DFT results

| crystal | space group | system | functional | remark | surface energy γ [J/m2] |
|---|---|---|---|---|---|
| L10 FePt | P4/mmm | (110) surface, 5.7 Å film | LDA (VWN) | doubtful: it includes the strain energy of another functional's geometry | 2.79 |
| tetragonal GeSi2C2Sn | I-4m2, no. 119 | (100) facet, 3.5 Å film | r²SCAN | - | 0.90 |
| rhombohedral lithium antimonate | R-3, no. 148 | (11-20) facet, 5.2 Å film | SevenNet-l3i5 (machine-learned potential) | - | 0.91 |
| orthorhombic manganese phosphide | Pnma, no. 62 | (100) facet, 7.8 Å film | SevenNet-0 (machine-learned potential) | - | 1.97 |
| trigonal Cd2ZnSTe2 | P3m1, no. 156 | (11-20) facet, 6.5 Å film | PET-MAD-S 1.6 (machine-learned potential) | - | 0.34 |
| WMo | Cmmm | (100) surface, 6.4 Å film | SevenNet-0 (machine-learned potential) | - | 4.22 |
| cubic iron monoaluminide | Pm-3m, no. 221 | (110) facet, 8.3 Å film | r²SCAN | doubtful: it includes the strain energy of another functional's geometry | 1.53 |
| trigonal Si2CGe | P3m1, no. 156 | (11-20) facet, 3.5 Å film | PBE | - | 0.31 |
| tetragonal rutile vanadium dioxide | - | (100) facet, 11.4 Å film | r²SCAN | doubtful: it includes the strain energy of another functional's geometry | 0.72 |
| monoclinic BaHgPb | C2/m, no. 12 | (001) facet, 18.3 Å film | PBE | doubtful: it includes the strain energy of another functional's geometry | 0.41 |
| HfTiGe2 | Amm2 | (010) surface, 7.6 Å film | PET-OMat-S (machine-learned potential) | - | 1.48 |
| orthorhombic AgTaS3 | Cmcm, no. 63 | (110) facet, 6.5 Å film | r²SCAN | - | 0.81 |